[r2SCAN+D3(BJ)] sulphotsumoite (Bi3Te2S), Sb on the Bi site (next to 6 Te), 1 in 18: length of lattice vector a = 4.316 Å, c = 23.79 Å, mean distance between the dopant and its 6 nearest neighbours = 3.096 Å, change in cell volume per atom = -0.368 %
[r2SCAN] alpha-PbO2 (Pbcn), (010) surface, 11.9 Å film: E_surf = 1.06 J m⁻²